Calculated properties

bare (110) face of RuAl, Cl atom (bonded to Sn, and to Ru of the surface; Cl-Sn 2.73 Å, Cl-surface Ru 2.48 Å) of intact adsorbed SnCl4, θ = 1.00 nm⁻² / PBEsol ΔSCF on r²SCAN+rVV10 geometries (remark: its lab check passed, but had no case like this; partly dissociated, with a bond stretched by over 18%; at best metastable, as a reacted form is lower) / Cl 2p3/2 binding energy (referenced to the Fermi level, calibrated to one measured line): 198.02 eV